Computed values

formula, space group, system, theory, result
tetragonal Ca4CdO5, "I4/m, tetragonal", -, r²SCAN+rVV10, magnetic moment 0.0 μB/atom
trigonal SrCd2Br6, "P-31m, trigonal", "(0001) surface plane, against: CdTe", band alignment in DD-RSH-CAM (as a correction to r²SCAN+rVV10), DD-RSH-CAM barrier height Φe for electrons coming from CdTe 0.68 eV; valence band barrier ΔEv for holes from CdTe calculated with DD-RSH-CAM 3.05 eV; minimum carrier injection barrier from CdTe (DD-RSH-CAM) 0.68 eV